Calculated properties

| crystal | system | method | remark | harmonic vibrational frequency [1/cm] |
|---|---|---|---|---|
| α-cristobalite SiO2(101) with 4.9 single silanols per nm² | band of the Si-O stretch of OH bonded to Si (one mode per cell) at the reacting site before the step O-HfCl(OH)2* + H2O → O-Hf(OH)3* + HCl (earlier: HfCl4 binds at O-H and loses Cl as HCl, then H2O replaces the grafted group's Cl with OH, releasing HCl (twice)), 1.6 nm² cell | DFT (PBEsol) | such values missed their lab check in r2SCAN+rVV10 | 941 |